r2SCAN+rVV10 predicts that tetragonal CuInS2(110) covered by cubic Si(110) has a work of separation of 2.12 J/m², a min. cross-interface atomic distance of 2.23 Å and an interface dipole energy of 0.23 eV.

r2SCAN+rVV10 gives oP10-CrB4(101) covered by marcasite-type NiSb2(010) a work of separation of 1.66 J/m², a smallest cross-interface atomic separation of 2.12 Å and a work function of NiSb2 minus that of CrB4 of -0.62 eV.

r2SCAN+rVV10 predicts that orthorhombic GeS(100) covered by hexagonal Tc(10-10) (remark: this method failed a lab check: work of separation) has a work of separation of 2.51 J/m².

r2SCAN+rVV10 predicts that rhombohedral NaLuS2(0001) covered by hexagonal BaAgP(0001) has a work of separation of 1.26 J/m², a smallest cross-interface atomic separation of 2.80 Å and an interface dipole potential of 0.79 eV.

r2SCAN+rVV10 predicts that monoclinic V2O5(001) covered by tetragonal TaTe4(100) (remark: this method failed a lab check: work of separation) has a work of separation of 0.50 J/m².

r2SCAN+rVV10 predicts that I41/a BaWO4(101) on R3m InSe(0001) has a work of separation of 0.23 J/m², a smallest cross-interface atomic separation of 3.10 Å and an interface dipole potential of -0.28 eV.

r2SCAN+rVV10 gives monoclinic MnPS3(001) covered by tetragonal AlInAs2(100) [zincblende (110)] a work of separation of 0.21 J/m², a smallest cross-interface atomic separation of 3.58 Å and an interface dipole potential of 0.12 eV.

r2SCAN+rVV10 gives Nb(110) on ZrN(110) (rock salt structure) a work of separation of 3.79 J/m², an effective work of adhesion min(W_sep, 2γ_metal) of 3.79 J/m², an equilibrium contact angle of 58 degrees and an interfacial spacing d of 2.33 Å.

r2SCAN+rVV10 gives tetragonal AlInAs2(100) [zincblende (110)] covered by cubic MgTe2(110) a work of separation of 0.80 J/m², a smallest cross-interface atomic separation of 2.59 Å and an interface dipole potential of -0.26 eV.

r2SCAN+rVV10 gives orthorhombic PbZrO3(001) covered by hexagonal Cd(10-11) (remark: this method failed a lab check: work of separation) a work of separation of 0.69 J/m².

r2SCAN+rVV10 predicts that tetragonal InGaAs2(100) [zincblende (110)] covered by triclinic Te3SeO8(001) has a work of separation of 0.21 J/m², a smallest cross-interface atomic separation of 2.42 Å and an interface dipole potential of -0.47 eV.

r2SCAN+rVV10 predicts that fluorite CaF2(110) covered by cubic TbHg(110) (remark: this method failed a lab check: work of separation) has a work of separation of 1.25 J/m².

r2SCAN+rVV10 gives hexagonal WN(10-10) covered by bcc Na(110) a work of separation of 1.32 J/m², a smallest cross-interface atomic separation of 2.30 Å and a work function of Na minus that of WN of -2.12 eV.

r2SCAN+rVV10 gives β-W(110) covered by hexagonal NiAs(10-10) a work of separation of 4.34 J/m², a smallest cross-interface atomic separation of 2.44 Å and a work function of NiAs minus that of W of 0.86 eV.

r2SCAN+rVV10 gives Fd-3m LiZn(111) on Pm-3n Nb3Au(111) a work of separation of 2.80 J/m², a smallest cross-interface atomic separation of 2.63 Å and a work function of LiZn minus that of Nb3Au of -1.01 eV.

r2SCAN+rVV10 gives rhombohedral BaTiF6(11-20) covered by C15 MgCu2(111) (remark: this method failed a lab check: work of separation) a work of separation of 0.85 J/m².

r2SCAN+rVV10 gives cubic LaAlO3(110) covered by SiO2(110) (I-42d) a work of separation of 1.93 J/m², a smallest cross-interface atomic separation of 1.63 Å and an interface dipole potential of 0.36 eV.

r2SCAN+rVV10 gives cubic PbS(100) covered by orthorhombic As2O5(100) a work of separation of 1.06 J/m², a smallest cross-interface atomic separation of 2.36 Å and an interface dipole potential of 2.00 eV.

r2SCAN+rVV10 predicts that tetragonal ZnF2(110) covered by monoclinic Y2SiO5(10-1) has a work of separation of 1.20 J/m², a smallest cross-interface atomic separation of 1.92 Å and an interface dipole potential of -1.18 eV.

r2SCAN+rVV10 gives tetragonal CaMoO4(112) covered by cubic CoSi2(111) (remark: this method failed a lab check: work of separation) a work of separation of 1.00 J/m².

r2SCAN+rVV10 predicts that orthorhombic RbO(011) covered by tetragonal CoSn2(101) (remark: this method failed a lab check: work of separation) has a work of separation of 0.38 J/m².

r2SCAN+rVV10 predicts that orthorhombic SrN6(011) covered by hexagonal Nb4AlC3(0001) (remark: this method failed a lab check: work of separation) has a work of separation of 2.13 J/m².

r2SCAN+rVV10 predicts that Cu(001) in contact with VN(110) has a work of separation of 2.85 J/m², an effective work of adhesion min(W_sep, 2γ_metal) of 2.85 J/m², an equilibrium contact angle of 66 degrees and an interfacial spacing d of 1.87 Å.

r2SCAN+rVV10 gives D022 NbGa3(101) covered by hexagonal Ni3N(11-21) a work of separation of 3.65 J/m², a smallest cross-interface atomic separation of 2.02 Å and a work function of Ni3N minus that of NbGa3 of 0.55 eV.